Computed values

Cu-site Cr (Cr_Cu) in copper dialuminide (CuAl2) in #140 was studied in RPBE (remark: not checked against measurements; it's magnetic in only some functionals), where its defect formation energy relative to the lowest-energy Cr site at the Cu-rich limit where a native defect becomes spontaneous equals 0.59 eV, its defect formation energy relative to the lowest-energy Cr site at the Al-rich limit where a native defect becomes spontaneous equals 0.00 eV and its defect formation energy relative to the lowest-energy Cr site, with chemical potentials halfway between their extremes equals 0.02 eV.